GeSi5 (No. 6) ([010], [001] shear strain component = +1.2%) was studied in GFN1-xTB (tight binding) (remark: doubtful: the gap is so narrow that the bands may be inverted), where its harmonic mean of the directional hole effective masses equals 0.308 m₀.
Within PBE+U, Pb3SnTi2O9 (No. 123) (remark: doubtful) is found to have a harmonic mean of the directional hole effective masses of 0.515 m₀.
Within PBE, ordered Sn0.5Ge0.5Se0.25Te0.75 (No. 8) (-1.5% uniaxial deformation along [001]) (remark: doubtful: the gap is so narrow that the bands may be inverted) is found to have a harmonic mean of the directional hole effective masses of 0.271 m₀.
A 2D form of GeS (uniaxial strain εyy = -0.8%, y in-plane and ⊥ shortest lattice vector) was studied in PBEsol, where its harmonic mean of the directional hole effective masses equals 0.179 m₀, its E_strain equals 0.145 meV atom⁻¹ and its σ2D (uniaxial, tensile positive) equals -0.116 N/m.
ordered AlSe0.75S0.25 (No. 156) was studied in rev-vdW-DF2, where its harmonic mean of the directional hole effective masses equals 0.461 m₀.
Within PBE, YH2Cl (No. 191) (remark: doubtful) is found to have a harmonic mean of the directional hole effective masses of 0.105 m₀.
Cd2ZnS3 (No. 44) was studied in PBEsol, where its harmonic mean of the directional hole effective masses equals 0.321 m₀.
ordered Sc0.5In0.5N (No. 123) (-0.5% uniaxial deformation along [110]) was studied in r2SCAN (remark: doubtful), where its harmonic mean of the directional hole effective masses equals 0.527 m₀.
Within PBE, BaSnZr2O6 (Pmm2) (-3.6% biaxial strain in the (010) plane, other dimensions held) (remark: doubtful) is found to have a harmonic mean of the directional hole effective masses of 1.575 m₀ and an E_strain of 39.80 meV atom⁻¹.
ZnO (P42/mnm) was studied in vdW-DF-cx, where its harmonic mean of the directional hole effective masses equals 0.447 m₀. Measurements on ZnO (wurtzite, P63mc) find a hole mass of 0.59 m_e (single value).
Within PBE, La2Y2N3F3 (No. 6) (+0.8% uniaxial deformation along [001]) is found to have a harmonic mean of the directional hole effective masses of 1.264 m₀, an E_strain of 0.307 meV atom⁻¹ and a σ_uniaxial (tensile > 0) of 0.792 GPa.
Within PBEsol, ScAlO3 (No. 8) (-2.4% uniaxial deformation along [100]) (remark: doubtful) is found to have a harmonic mean of the directional hole effective masses of 1.556 m₀.
Within WC, ZnSiN2 (No. 156) is found to have a harmonic mean of the directional hole effective masses of 0.602 m₀.
Within PBEsol, NaSi (C2/c) (+2.4% biaxial strain in the (001) plane, other dimensions held) is found to have a harmonic mean of the directional hole effective masses of 0.729 m₀, an E_strain of 2.440 meV atom⁻¹ and a mean biaxial stress (tension positive) of 1.001 GPa.
Within PBEsol, LiLaO2 (C2/m) (remark: doubtful) is found to have a harmonic mean of the directional hole effective masses of 1.491 m₀.
BaSrZr2O6 (P4/mmm) was studied in PBE (remark: doubtful), where its harmonic mean of the directional hole effective masses equals 1.195 m₀.